DFT results

We ran r2SCAN on Mg6SiO8 (space group Fm-3m, #225) and found that its density is 3.50 g/cm³, its energy above competing phases is 45 meV/atom and its cohesive energy is 5.49 eV/atom.